Calculated properties

Within RPBE on rescaled r2SCAN geometries, decohesion between adjacent (101̄0) planes in IrAl₃ (P6₃/mmc) (Na₃As-type, cleavage plane passing through an atomic layer (the layer's atoms shared by both halves), Al outermost on each face) (remark: not checked against measurements; this cut was chosen for its relaxed work, and a flat one may break fewer bonds) is found to have a sum of the unrelaxed surface energies of the two cleavage faces (γ1 + γ2) of 2.17 J/m² and a maximum traction under rigid separation (estimated at the r2SCAN peak-traction opening) of 17.4 GPa. Decohesion between adjacent (100) planes in RuO₂ (P4₂/mnm) (rutile structure, cleaved between atomic layers 0.50 Å apart, both surfaces O-terminated) was studied in r2SCAN+rVV10 on r2SCAN geometries (remark: not checked against measurements; alternating moments, which are left out, would lower it), where its sum of the unrelaxed surface energies of the two cleavage faces (γ1 + γ2) equals 4.94 J/m² and its maximum traction under rigid separation (estimated at the r2SCAN peak-traction opening) equals 39.3 GPa.